formula, case, method, remark, result
hydroxylated α-Al2O3(0001) slab carrying 15.3 bridging OH groups per square nanometer of surface, "C atom (in C3H7AlO; bonded to H, O and 2 C) of the adsorbed product of the step O-H* + O-AlMe(OiPr)* → (O)2Al(OiPr)* + CH4 (earlier: AlMe2(OiPr) monomer binds at O-H and loses Me as CH4), adsorbate coverage of 0.73 per nm²", r2SCAN+rVV10, the product may have lower forms, shortest C-C bond distance 1.52 Å; longest C–C bond 1.53 Å
clean Ru(0001), "C atom (bonded to H and 2 C, and to 2 Ru of the surface) of intact adsorbed (benzene)(1,3-cyclohexadiene)ruthenium, adsorbate coverage of 0.99 per nm²", r2SCAN+rVV10, "partly dissociated, with a bond stretched by over 18%", shortest C-C bond distance 1.45 Å; longest C–C bond 1.46 Å
bare (0001) β-Si3N4, "C atom (in C12H9Co2O6; bonded to 2 C and 2 Co) of reacted dicobalt hexacarbonyl tert-butylacetylene (split into C12H9Co2O6 (on N and Si) and H (on N)), adsorbate coverage of 0.67 per nm²", r2SCAN+rVV10, "the surface is metastable, as it has a lower form; other products may be lower", shortest C-C bond distance 1.35 Å; longest C–C bond 1.50 Å; minimum C–Co bond length 1.95 Å; longest C-Co bond distance 2.01 Å; height above the topmost non-hydrogen atom of the adsorbate-free surface 2.7 Å
"bare diamond(100), with symmetric dimers (2×1)", "surface C atom (bonded to 3 C, and to Cl of the adsorbate; 0.1 Å above the adsorbate-free surface's top heavy atom) beside reacted SiCl4 (split into Cl3Si (on C) and Cl (on C)), coverage 0.99 per nm²", r2SCAN+rVV10, other products may be lower, shortest C-C bond distance 1.52 Å; longest C–C bond 1.66 Å; r(C_surf–Cl_ads) 1.78 Å
clean Ir(111), "C atom (bonded to 2 C and Co, and to Ir of the surface) of intact adsorbed dicobalt hexacarbonyl tert-butylacetylene, adsorbate coverage of 0.63 per nm²", r2SCAN+rVV10, "partly dissociated, with a bond stretched by over 18%; at best metastable, as a reacted form is lower", shortest C-C bond distance 1.48 Å; longest C–C bond 1.54 Å; C-Co bond distance 1.99 Å; adsorbate–substrate bond distance d(C–Ir) 2.11 Å; height above the topmost non-hydrogen atom of the adsorbate-free surface 2.2 Å